[r2SCAN] Ni3Si (space group Pm-3m, #221), L12 structure, in tension along [111], other stresses relaxed (remark: past the first instability in r2SCAN): lateral strain in the [1-10] direction at 25% elongation = -3.3 %, lateral strain in the [1-10] direction at 27.5% elongation = -3.4 %